Simulation summary

HgGaPaCl₆ (P3̄1c) was studied in r²SCAN+rVV10, where its field gradient Vzz (Cl) equals 3.19 ×10²¹ V/m², its field gradient's asymmetry (Cl) equals 0.82, its quadrupole coupling size (Cl) equals 6.31 MHz and its highest NQR line (Cl) equals 3.49 MHz.
Within DFT (r2SCAN), TiPd3In (C2/m) is found to have an absorption of a small sphere in water (400 to 700 nm) of 12 μm²/μm³ and an absorption of a small sphere in water (700 to 1350 nm) of 3.9 μm²/μm³.
Na₅BaBr₇ (Cmcm) was studied in r²SCAN+rVV10, where its nearest neighbours (Na–Br) equals 2.85 Å and its nearest neighbours (Ba–Br) equals 3.18 Å.
Within DFT (r2SCAN), LaScGe (P4/nmm) is found to have an absorption of a small sphere in water (400 to 700 nm) of 13 μm²/μm³ and an absorption of a small sphere in water (700 to 1350 nm) of 5.2 μm²/μm³.
Within DFT (r2SCAN), Pd8GeSb2 (Immm) is found to have an absorption of a small sphere in water (400 to 700 nm) of 19 μm²/μm³ and an absorption of a small sphere in water (700 to 1350 nm) of 4.4 μm²/μm³.
Within DFT (r2SCAN), UZrS₃ (Pnma) is found to have a calculated band gap with spin-orbit coupling of 0.00 eV.
WSi (P2₁3) was studied in DFT (r2SCAN), where its elastic constant (C11) equals 438 GPa, its elastic constant (C12) equals 154 GPa and its elastic constant (C44) equals 143 GPa.
La₃AsO₇ (Cmcm) was studied in r²SCAN+SOC, where its valence spin splitting equals 0.00 meV, its valence spin splitting coefficient α equals 0.00 eV Å, its conduction spin splitting equals 0.00 meV and its conduction spin splitting coefficient α equals 0.00 eV Å.
V₃W₃Mo₂ (Immm) was studied in DFT (r2SCAN), where its states at the Fermi level per eV per atom of its element (V 3d) equals 0.52, its states at the Fermi level per eV per atom of its element (W 5d) equals 0.34 and its states at the Fermi level per eV per atom of its element (Mo 4d) equals 0.32.
Within DFT (r2SCAN), Ta2Nb3Al (Cmmm) is found to have a field gradient Vzz (Ta) of 5.56 ×10²¹ V/m², a field gradient's asymmetry (Ta) of 0.72, a quadrupole coupling size (Ta) of 426 MHz, a highest NQR line (Ta) of 86.3 MHz, a field gradient Vzz (Al) of 0.58 ×10²¹ V/m² and a field gradient's asymmetry (Al) of 0.83.
Within DFT (r2SCAN), ScMg2Sn (P4/mmm) (remark: metallic, and in good metals electrons carry most of the heat) is found to have an electronic thermal conductivity by Wiedemann Franz at 300 K of 73 W/(m K), a bulk over shear modulus of 1.30, a longitudinal sound speed of 5.51 km/s, a transverse sound speed of 3.40 km/s, a mean sound speed of 3.75 km/s, a Debye temperature of 400 K and a minimum lattice thermal conductivity of 0.88 W/(m K).
Within DFT (r2SCAN), NbW (Cmmm) is found to have a unscreened plasma energy of free electrons of 8.05 eV, a lowest plasmon of 10.60 eV, a plasmonic quality −ε1/ε2 at 633 nm of 0.16, a sunlight absorbed by an opaque piece of 33 %, a daylight through a 10 nm film of 18 % and a width of hyperbolic range of 0.00 eV.